{"compound": "C30H26N4S4", "space_group": "P-1", "method": "r2SCAN+rVV10", "electron density of states mass [m_e]": 5.1, "effective density of conduction states at 300 K [per cm³]": 2.9e+20, "distance to the next conduction band [eV]": 0.01, "hole mass [m_e]": 5.7, "hole density of states mass [m_e]": 6.5, "effective density of valence states at 300 K [per cm³]": 4.1e+20}
{"compound": "trigonal KCaInCl₆", "space_group": "P3̄1c, trigonal", "method": "r2SCAN+rVV10", "electron density of states mass [m_e]": 1.0, "effective density of conduction states at 300 K [per cm³]": 2.6e+19, "distance to the next conduction band [eV]": 0.06, "hole mass [m_e]": 12, "hole density of states mass [m_e]": 20, "effective density of valence states at 300 K [per cm³]": 2.3e+21}